Compound	Space group	System	Theory	Result
Sc₂YAl₂N₅	R3m	(0001) in-plane biaxial strain of +3%, no out-of-plane cell relaxation	LDA	strain-induced change in total energy 29.63 meV per atom; direction-averaged in-plane stress σip (positive for tension) 14.76 GPa
Al₂BP₃	I4̄m2	under +4.5% shear between [001] and [110]	r2SCAN	strain-induced change in total energy 8.602 meV per atom; shearing stress (τ) 3.521 GPa
MgCdS₂	R3m	+1.5% (0001) biaxial strain	PBEsol	strain-induced change in total energy 3.225 meV per atom; direction-averaged in-plane stress σip (positive for tension) 1.485 GPa
CdAs₂	I4₁22	uniaxial strain ∥ [001]: -1.6%	PET-OMAD-S (machine-learned potential)	strain-induced change in total energy 0.961 meV per atom; uniaxial stress (tension positive) -0.786 GPa
baddeleyite TiO₂	-	+1.5% (001) biaxial strain	r2SCAN	strain-induced change in total energy 5.302 meV per atom; direction-averaged in-plane stress σip (positive for tension) 5.597 GPa
MgGa₂SiN₄	I4̄2m	+1.5% (001) biaxial strain	PET-MAD-S 1.6 (machine-learned potential)	strain-induced change in total energy 3.520 meV per atom; direction-averaged in-plane stress σip (positive for tension) 3.362 GPa
Pb6CdSTe6	R3m	+0.75% biaxial strain in the (0001) plane	r2SCAN	strain-induced change in total energy 0.750 meV per atom; direction-averaged in-plane stress σip (positive for tension) 0.488 GPa
stannite Cu₂ZnGeSe₄	I4̄2m	-2% (001) biaxial strain	MACE-MPA-0 (machine-learned potential)	strain-induced change in total energy 3.741 meV per atom; direction-averaged in-plane stress σip (positive for tension) -1.335 GPa